1. VPt (P4/mmm): LDA (VWN) calculated Eg 0.0 eV